Simulation summary

MgCr₂SnO₆ (space group R3) by r²SCAN -> V/N 10.4 Å3/atom
Ti₄TaCo₃ (space group P4/mmm) by r²SCAN -> lowest zone-center optical phonon frequency (negative if imaginary) 70.19 cm⁻¹
W₃Zn₂CdGe₆ (space group Fmmm) by AM05 -> density of electronic states g(E) within roughly 0.4 eV on either side of the Fermi level 0.618 states/eV per atom
HfZrSn₂As₂ (space group P4mm) by optPBE-vdW -> calculated VBM–CBM gap 0.00 eV
double perovskite Sr₂AlNbO₆, -1% equibiaxial strain in (001) by MACE-MPA-0 (machine-learned potential) -> V/N 12.1 Å3/atom
LiPbNO (space group R3m), keeping the LiGeNO lattice by HSE -> calculated VBM–CBM gap 1.13 eV
Pb₃Zn₂Te₅ (space group I4̄m2) by HSE -> calculated VBM–CBM gap 0.72 eV
ZrMoN (space group P4/nmm) by GGA-PBEsol -> density of electronic states g(E) within roughly 0.2 eV on either side of the Fermi level 0.424 states/eV per atom
Cs₂Ac₂SeS₃ (space group Pm), under uniaxial strain of +0.8% in the [100] direction by PET-MAD-S 1.6 (machine-learned potential) -> strain energy per atom 0.363 meV atom⁻¹, applied uniaxial stress (σ > 0 for tension) 0.436 GPa
GeSi₈C (space group R3m), at 16 GPa by r²SCAN -> V/N 16.3 Å3/atom
Mg5SSe4 (space group I4/mmm), +1.5% biaxial strain in the (001) plane, other dimensions held by r²SCAN (remark: without LO-TO splitting) -> maximum zone-center phonon frequency (no LO-TO splitting) 327 cm⁻¹
La₄Hf (space group R3̄m), at 2 GPa by optB88-vdW -> V/N 32.4 Å3/atom